hexagonal SrPt2Si(11-20) slab (P6_222, #180), 4.1 Å film by PBEsol => surface energy 1.31 J/m²
Co2AsTe2 (P63/mmc) by rVV10 (remark: without LO-TO splitting) => highest zone-center phonon frequency 266 cm⁻¹
orthorhombic Bi2OSF2(110) slab (Pmc2_1, #26), 10.3 Å film by PBEsol => surface energy 0.38 J/m²
hexagonal W2Mo5C7 (P-6m2, #187) by SevenNet-l3i5 (machine-learned potential) => bulk modulus 382 GPa
monoclinic K4Pt2TeSe3 (Cm, #8) by HSE06 => energy of mixing from K2PtTe2 and K2PtSe2 in the Immm structure 10.93 meV/atom
tetragonal CaCu2P2(100) slab (P4/nmm, #129), 7.9 Å film by PBEsol => surface energy 1.00 J/m²
triclinic TaMo3Se6Te2 (P1, #1), substitutional Br impurity at the Te site (BrTe) (next to 1 Mo and 2 Ta), 1 in 4 by MGGAC => density of states within about 0.4 eV of the Fermi level 0.218 states/eV per atom
monoclinic Zr2Pt4S6AsSe5 (Cm, #8), close pair by r2SCAN => density of states within about 0.4 eV of the Fermi level 0.173 states/eV per atom
cubic MgHfPtPd(110) slab (F-43m, #216), 4.6 Å film by HISS => density of states within about 0.2 eV of the Fermi level 0.483 states/eV per atom
monoclinic SrMnZrN3 (P2_1/m, #11) by HSE06 => density of states within about 0.4 eV of the Fermi level 0.084 states/eV per atom, spin polarisation near the Fermi level 32.16 %, largest spin moment on one atom 2.299 μB
orthorhombic Li2NbVS4 (Amm2, #38) by HSE06 => calculated band gap 0.43 eV
monoclinic Al2Te2ClI (Cm, #8), substitutional Hg impurity at the Al site (HgAl) (next to 1 Cl), 1 in 12 by r2SCAN+D3(BJ) => net spin moment of the cell 1 μB, largest spin moment on one atom 0.402 μB
hexagonal Ca6Cu6AsP3Sb2 (P-6, #174) by N12 (remark: doubtful: it includes the strain energy of another functional's geometry) => formation energy -0.66 eV per atom
TlAt (Fm-3m), (001) surface, 14.0 Å film by LDA => electron affinity 3.52 eV
tetragonal Zr4GaSb (P4/mcc, #124), substitutional Hg impurity at the Ga site (HgGa), 1 in 4 by PBEsol => substitution energy 1.20 eV
orthorhombic Li4SnO4 (Cmcm, #63) by MACE-MPA-0 (machine-learned potential) => formation energy -1.97 eV per atom